Calculated properties

We ran DFT (r2SCAN) on KMnP in No. 129 (T/K = 300) and found that its median v$_{g}$ of heat-carrying phonons along the κ$_{max}$ direction is 2.4 km/s and its median lifetime of heat-carrying phonons along the direction of highest thermal conductivity is 16 ps.
When SrCaZnP$_{2}$ in No. 36 (T/K = 600) is calculated with DFT (r2SCAN), the median group speed of heat-carrying modes in the direction of poorest heat conduction is 1.8 km/s and the median lifetime of heat-carrying phonons along the direction of lowest thermal conductivity is 5.3 ps.
We ran DFT (r2SCAN) on ZnSnAsP in No. 160 (T/K = 600) and found that its median v$_{g}$ of heat-carrying phonons along the κ$_{max}$ direction is 1.9 km/s and its median lifetime of heat-carrying phonons along the direction of highest thermal conductivity is 49 ps.
When KLaS2 in R-3m (at 300 K) is calculated with r²SCAN+rVV10, the median v$_{g}$ of heat-carrying phonons along the κ$_{max}$ direction is 1.8 km/s and the median lifetime of heat-carrying phonons along the direction of highest thermal conductivity is 8.9 ps.
We ran DFT (r2SCAN) on Ti$_{2}$Ag in No. 139 (T/K = 600) and found that its median v$_{g}$ of heat-carrying phonons along the κ$_{max}$ direction is 2.1 km/s and its median lifetime of heat-carrying phonons along the direction of highest thermal conductivity is 1.7 ps.
When Sr$_{2}$YAlS$_{5}$ in No. 36 (T/K = 600) is calculated with DFT (r2SCAN), the median group speed of heat-carrying modes in the direction of poorest heat conduction is 2.2 km/s and the median lifetime of heat-carrying phonons along the direction of lowest thermal conductivity is 7.7 ps.
We ran r²SCAN+rVV10 on Ga$_{5}$As$_{3}$Se$_{3}$ in No. 25 (T/K = 300) and found that its median v$_{g}$ of heat-carrying phonons along the κ$_{max}$ direction is 1.6 km/s and its median lifetime of heat-carrying phonons along the direction of highest thermal conductivity is 32 ps.
We ran DFT (r2SCAN) on NaNbSe$_{2}$ in No. 194 (T/K = 300) and found that its median v$_{g}$ of heat-carrying phonons along the κ$_{max}$ direction is 2.0 km/s and its median lifetime of heat-carrying phonons along the direction of highest thermal conductivity is 13 ps.
We ran r²SCAN+rVV10 on Sr$_{2}$ZnBiP in No. 11 (T/K = 300) and found that its median group speed of heat-carrying modes in the direction of poorest heat conduction is 1.1 km/s and its median lifetime of heat-carrying phonons along the direction of lowest thermal conductivity is 18 ps.
When RbPd2O3 in R-3m (at 300 K) is calculated with DFT (r2SCAN), the median v$_{g}$ of heat-carrying phonons along the κ$_{max}$ direction is 1.9 km/s and the median lifetime of heat-carrying phonons along the direction of highest thermal conductivity is 7.7 ps.
When MnGaSe$_{3}$ in No. 62 (T/K = 600) is calculated with DFT (r2SCAN), the median group speed of heat-carrying modes in the direction of poorest heat conduction is 1.7 km/s and the median lifetime of heat-carrying phonons along the direction of lowest thermal conductivity is 37 ps.
We ran DFT (r2SCAN) on Zr(PO$_{4}$)F in No. 15 (T/K = 300) and found that its median v$_{g}$ of heat-carrying phonons along the κ$_{max}$ direction is 3.2 km/s and its median lifetime of heat-carrying phonons along the direction of highest thermal conductivity is 6.8 ps.
When ordered MoSe$_{1.5}$S$_{0.5}$ in No. 187 (T/K = 600) is calculated with r²SCAN+rVV10, the median v$_{g}$ of heat-carrying phonons along the κ$_{max}$ direction is 2.7 km/s and the median lifetime of heat-carrying phonons along the direction of highest thermal conductivity is 16 ps.
When SbSiSe$_{3}$ in No. 148 (T/K = 300) is calculated with r²SCAN+rVV10, the median group speed of heat-carrying modes in the direction of poorest heat conduction is 1.2 km/s and the median lifetime of heat-carrying phonons along the direction of lowest thermal conductivity is 34 ps.
When Y$_{3}$ONTe$_{2}$ in No. 62 (T/K = 300) is calculated with DFT (r2SCAN), the median group speed of heat-carrying modes in the direction of poorest heat conduction is 1.6 km/s and the median lifetime of heat-carrying phonons along the direction of lowest thermal conductivity is 15 ps.
When CuScF$_{5}$ in No. 15 (T/K = 300) is calculated with DFT (r2SCAN), the median group speed of heat-carrying modes in the direction of poorest heat conduction is 1.9 km/s and the median lifetime of heat-carrying phonons along the direction of lowest thermal conductivity is 3.0 ps.
When Ag$_{3}$F$_{8}$ in No. 14 (T/K = 300) is calculated with DFT (r2SCAN), the median v$_{g}$ of heat-carrying phonons along the κ$_{max}$ direction is 1.3 km/s and the median lifetime of heat-carrying phonons along the direction of highest thermal conductivity is 3.4 ps.
When β-zirconium nitride iodide (T/K = 600) is calculated with r²SCAN+rVV10, the median group speed of heat-carrying modes in the direction of poorest heat conduction is 1.7 km/s and the median lifetime of heat-carrying phonons along the direction of lowest thermal conductivity is 61 ps.
When CuIrF$_{6}$ in No. 2 (T/K = 300) is calculated with DFT (r2SCAN), the median group speed of heat-carrying modes in the direction of poorest heat conduction is 1.2 km/s and the median lifetime of heat-carrying phonons along the direction of lowest thermal conductivity is 6.6 ps.
When YPaS4 in C2/m (at 600 K) is calculated with r²SCAN+rVV10, the median group speed of heat-carrying modes in the direction of poorest heat conduction is 1.4 km/s and the median lifetime of heat-carrying phonons along the direction of lowest thermal conductivity is 17 ps.
We ran r²SCAN+rVV10 on KGeH in No. 11 (T/K = 300) and found that its median v$_{g}$ of heat-carrying phonons along the κ$_{max}$ direction is 1.8 km/s and its median lifetime of heat-carrying phonons along the direction of highest thermal conductivity is 7.6 ps.
We ran DFT (r2SCAN) on Nd$_{3}$BeCrS$_{7}$ in No. 173 (T/K = 300) and found that its median v$_{g}$ of heat-carrying phonons along the κ$_{max}$ direction is 2.1 km/s and its median lifetime of heat-carrying phonons along the direction of highest thermal conductivity is 16 ps.
When BaHo2O4 in Pnma (at 300 K) is calculated with DFT (r2SCAN), the median v$_{g}$ of heat-carrying phonons along the κ$_{max}$ direction is 2.0 km/s and the median lifetime of heat-carrying phonons along the direction of highest thermal conductivity is 7.5 ps.
When SrMn(PO$_{4}$)$_{2}$ in No. 147 (T/K = 300) is calculated with r²SCAN+U, the median v$_{g}$ of heat-carrying phonons along the κ$_{max}$ direction is 2.2 km/s and the median lifetime of heat-carrying phonons along the direction of highest thermal conductivity is 1.1 ps.